compound  functional  remark  result
cubic Ir(100)/orthorhombic PdS₂(001) stack  r2SCAN+rVV10  this method failed a lab check: work of separation  work of separation 2.25 J m-2
I4/m Ba2CaWO6(101) on 4H SiC(10-10)  r2SCAN+rVV10  -  work of separation 1.90 J m-2; minimum distance across the interface d_min 1.71 Å; interface dipole potential step ΔV -3.79 eV